formula; space group; functional; remark; ΔE_mix vs. I-4m2 SrMgZnGe2 and I-4m2 CaMgZnGe2 [meV/atom]
SrCaMg2Zn2Ge4; C222; vdW-DF-C09; doubtful: it includes the strain energy of another functional's geometry; 3.077